DFT results

When Pb3CrO6 (Cmc2_1, orthorhombic) is calculated with r²SCAN, the net magnetic moment μ is 0.00 μB/atom.